| Crystal | Case | Functional | Remark | QCC C_Q for Zn-67 [MHz] |
|---|---|---|---|---|
| amorphous InGaZnO4 with a low mass density of 5.24 g cm⁻³ | Zn atom (bonded to 4 O and 1 H; to 4 O without the defect; 1.73 Å from the defect) at interstitial H (charge -1; as H on metal; nearest metals Zn at 1.6 Å, Zn at 1.7 Å, Ga at 2.7 Å, Zn at 3.1 Å and In at 3.1 Å) | LAK on r2SCAN geometries | such values missed their lab check; a learned potential made the glass; usually not the lowest form at this charge | 14.6 |